Simulation summary

compound & system & method & remark & apparent activation energy relative to the gas-phase reactant [eV] \\
\hline
reaction Ir(EtCp)(cod)* → Ir(cyclo[CCH2CH2CHCHCH2CH2CH])(EtCp)* + H* on Ir(211) precovered with 5.5 H per nm² & 1.82 nm² cell, cod: 1,5-cyclooctadiene & rev-vdW-DF2 & this method missed its lab check on clean surfaces' barriers; the barrier may be far too high, as the path may not begin at the reactant's lowest pose; any barrier to entering the layer is left out & -2.29 \\
Al(CH₃)₃* dissociation into Al(CH₃)₂* and CH₃* on Br-precovered Mo(321) (6.3 Br/nm²) & slab area 1.11 × 10⁻¹⁴ cm² per cell & optB88-vdW//rev-vdW-DF2 & the same calculation in rev-vdW-DF2 missed its lab check on clean surfaces' barriers & -0.37 \\